compound, space group, system, functional, result
C12H14N4O4Zn, C2/c, -, hybrid DFT (HSE06), calculated E_g 4.68 eV
Ba4CaLa3Te8, R-3m, -, r²SCAN+rVV10, Ba 5d projected DOS at the Fermi level (states/eV per Ba atom) 0.53; Ca 3d projected DOS at the Fermi level (states/eV per Ca atom) 0.23; La 5d projected DOS at the Fermi level (states/eV per La atom) 1.05; La 4f projected DOS at the Fermi level (states/eV per La atom) 0.16; Te 5s projected DOS at the Fermi level (states/eV per Te atom) 0.002; Te 5p projected DOS at the Fermi level (states/eV per Te atom) 0.051
LaAg2CuF8, P-1, -, DFT (r2SCAN), spin polarisation P(E_F) 100 %
La₅BiSb₄, "R-3m, no. 166", -, r²SCAN+rVV10, bismuth electric field gradient (V_zz) 0.51 ×10²¹ V/m²; (V_xx − V_yy)/V_zz at the Bi site 0.00; Bi quadrupolar coupling constant C_Q (absolute value) 5.16 MHz; frequency of the uppermost Bi NQR line 0.860 MHz
holmium chromate(V), "I4₁22, no. 98", -, r²SCAN+U, shear modulus 53.5 GPa; Young's modulus 143 GPa; ν 0.34; density 6.00 g/cc; bulk modulus of elasticity 143 GPa; universal anisotropy index A^U 2.1
Cs₂NaInI₄, "P2/m, no. 10", -, hybrid DFT (HSE06), calculated E_g 3.35 eV
Sr₃Mg₃Zn₈, "Immm, no. 71", -, DFT (r2SCAN), ε_2^inter(3 eV) 8.6; ε_2^inter(5 eV) 3.2
La₄Au₃Ga, "Pmm2, no. 25", -, DFT (r2SCAN), worst-axis ρ_0λ 41.3 ×10⁻¹⁶ Ω m²
lanthanum tantalum oxynitride, "P1, no. 1", -, r²SCAN+SOC, spin splitting of the valence band 3 meV; spin-orbit-induced spin splitting in the conduction band 12 meV; conduction-band spin-splitting constant α 0.28 eV Å
SnRuTe, "P2₁/c, no. 14", 99Ru Mössbauer effect, DFT (r2SCAN), isomer shift at Ru nuclei with respect to a metallic Ru absorber -0.62 mm/s; Mössbauer quadrupole coupling of ruthenium 0.98 mm/s; ruthenium electric field gradient (V_zz) 12.6 ×10²¹ V/m²; (V_xx − V_yy)/V_zz at the Ru site 0.92
ordered In₀.₁₂₅Al₀.₈₇₅N, "Cm, no. 8", -, GW (G0W0 from r²SCAN), quasiparticle weight at the valence band maximum 0.79; Z(CBM) 0.83; calculated band gap with SOC 5.11 eV
Cu₅ZnAl₂, "I4₁/amd, no. 141", -, DFT (r2SCAN), ω_p 8.34 eV; RMS Fermi velocity 12.2 ×10⁵ m/s; ρ·λ 8.78 ×10⁻¹⁶ Ω m²; min. plasma freq. 8.23 eV; ħω_p (max) 8.40 eV; ρλ product along the best axis 8.65 ×10⁻¹⁶ Ω m²
LiGd₄CuO₈, "Cmmm, no. 65", -, r²SCAN shifted to the HSE06 gap, long-wavelength limit of the optical refractive index n_∞ 2.14; high-frequency dielectric constant 4.56; real refractive index (589 nm) 2.24; long-wavelength refractive-index anisotropy 0.239; optical anisotropy Δn (589 nm) 0.330; direct absorption onset at α = 1 μm⁻¹ 2.71 eV
Ba2Mg4GeSi3, P-4m2, -, DFT (r2SCAN), absorption cross section per unit volume of a small sphere in water from 400 to 700 nm 10 μm²/μm³; absorption cross section per unit volume of a small sphere in water from 700 to 1350 nm 10 μm²/μm³
Pd₅CdSe, "P4/mmm, no. 123", -, DFT (r2SCAN), elastic stiffness C11 192 GPa; elastic stiffness C12 124 GPa; elastic stiffness C13 121 GPa; elastic stiffness C33 189 GPa; elastic stiffness C44 54.7 GPa; elastic stiffness C66 60.1 GPa
yttrium metaborate, "Ibam, no. 72", -, DFT (r2SCAN), energy above the hull (EAH) 0.0 meV/atom; E_coh 6.94 eV per atom; density 3.69 g/cc